Simulation summary

YNb [Cm] (uniaxial strain ε = -3% along [100]) was studied in MACE-MPA-0 (machine-learned potential) (remark: doubtful: it relaxed to a cell whose proportions differ from the given one's by over 8%), where its strain energy equals 4.303 meV atom⁻¹ and its uniaxial stress (tension positive) equals -1.940 GPa. Within SevenNet-0 (machine-learned potential), 8H-ZnS (uniaxial strain ε = -0.75% along [0001]) is found to have a strain energy of 0.372 meV atom⁻¹ and a uniaxial stress (tension positive) of -0.779 GPa. Within PET-MAD-S 1.6+D3(BJ) (machine-learned potential), ordered Ga0.8Al0.2As0.2P0.2Sb0.6 [Cm] (uniaxial strain ε = -3% along [001]) is found to have a strain energy of 8.383 meV atom⁻¹ and a uniaxial stress (tension positive) of -3.521 GPa. ordered W0.5Mo0.5N [Pmma] (uniaxial strain ε = +2% along [010]) was studied in SevenNet-l3i5 (machine-learned potential), where its strain energy equals 4.003 meV atom⁻¹ and its uniaxial stress (tension positive) equals 6.067 GPa. Ta6Mo [C2/m] (+1% uniaxial strain along [010]) was studied in EAM (force field), where its strain energy equals 0.808 meV atom⁻¹ and its uniaxial stress (tension positive) equals 1.479 GPa. A sheet of WS2 (+1% biaxial strain in its plane) was studied in DFT (PBEsol), where its strain energy equals 3.091 meV atom⁻¹ and its average in-plane stress σ2D (+ tensile, − compressive) equals 1.797 N/m. gamma-Ni (+1.6% strain along the [001] axis, no transverse cell relaxation) was studied in MACE-MPA-0 (machine-learned potential), where its strain energy equals 2.456 meV atom⁻¹ and its uniaxial stress (tension positive) equals 4.437 GPa. Within DFT (PBEsol), ordered Hf0.5Zr0.5SiO4 [I-4m2] (-1% isotropic strain within the (110) plane) is found to have a strain energy of 2.407 meV atom⁻¹ and an average in-plane stress (tensile positive) of -3.370 GPa. Within rev-vdW-DF2, ordered In0.625Ga0.375Se [P3m1] (+3.6% shear deformation between [0001] and [1-100]) is found to have a strain energy of 0.998 meV atom⁻¹ and a τ of 0.297 GPa. Within rigid-ion Morse (force field), rutile GeO2 [P42/mnm] (uniaxial strain ε = -3.6% along [001]) is found to have a strain energy of 19.64 meV atom⁻¹ and a uniaxial stress (tension positive) of -19.14 GPa. tetragonal rutile VO2 (-1.2% isotropic strain within the (110) plane) was studied in DFT (PBEsol) (remark: doubtful), where its strain energy equals 5.558 meV atom⁻¹. AlSb [F-43m] (-3.6% biaxial strain in the (001) plane) was studied in DFT (PBE), where its strain energy equals 20.95 meV atom⁻¹ and its average in-plane stress (tensile positive) equals -3.188 GPa. Within SevenNet-l3i5 (machine-learned potential), Co6PtNi [P-6m2] (uniaxial strain ε = +1.6% along [0001]) is found to have a strain energy of 3.073 meV atom⁻¹ and a uniaxial stress (tension positive) of 5.311 GPa. ordered ScIn0.5Ga0.5O3 [P-3m1] (-1% isotropic strain within the (0001) plane) was studied in DFT-LDA, where its strain energy equals 3.415 meV atom⁻¹ and its average in-plane stress (tensile positive) equals -4.548 GPa. ordered Sn0.5Si0.5O2 [C2] (-3% strain along the [001] axis, no transverse cell relaxation) was studied in DFT (PBE), where its strain energy equals 2.356 meV atom⁻¹ and its uniaxial stress (tension positive) equals -1.139 GPa. Ag5PS4I2 [Amm2] (+1% isotropic strain within the (001) plane) was studied in DFT (PBEsol), where its strain energy equals 0.742 meV atom⁻¹ and its average in-plane stress (tensile positive) equals 0.519 GPa. Within DFT-LDA, rutile HfO2 (-1.5% isotropic strain within the (001) plane) is found to have a strain energy of 6.910 meV atom⁻¹ and an average in-plane stress (tensile positive) of -6.274 GPa. α-CuInSe2 (uniaxial strain ε = +2.4% along [110]) was studied in PBE+D4, where its strain energy equals 2.541 meV atom⁻¹ and its uniaxial stress (tension positive) equals 1.398 GPa. Within DFT (PBEsol), YScTa2O8 [P2] (-1.6% isotropic strain within the (001) plane) is found to have a strain energy of 5.350 meV atom⁻¹ and an average in-plane stress (tensile positive) of -4.146 GPa. Al5As2Sb3 [I-4m2] (+0.5% biaxial strain in the (001) plane) was studied in PBE+D3(BJ), where its strain energy equals 0.379 meV atom⁻¹ and its average in-plane stress (tensile positive) equals 0.454 GPa. Ge3Sn3N8 [Pm] (-1% uniaxial strain along [001]) was studied in DFT (PBE), where its strain energy equals 0.552 meV atom⁻¹ and its uniaxial stress (tension positive) equals -0.947 GPa. In3PAsSb [Cm] (uniaxial strain ε = +1.5% along [100]) was studied in SevenNet-0 (machine-learned potential), where its strain energy equals 0.982 meV atom⁻¹ and its uniaxial stress (tension positive) equals 0.688 GPa. WMoMnB2 [Cmmm] (-2.25% biaxial strain in (001), no Poisson relaxation) was studied in PET-OMat-S (machine-learned potential), where its strain energy equals 21.03 meV atom⁻¹ and its average in-plane stress (tensile positive) equals -15.31 GPa. ZrMo3S8 [Pmm2] (+2.4% isotropic strain within the (010) plane) was studied in PBE+D3(BJ), where its strain energy equals 14.66 meV atom⁻¹ and its average in-plane stress (tensile positive) equals 5.376 GPa.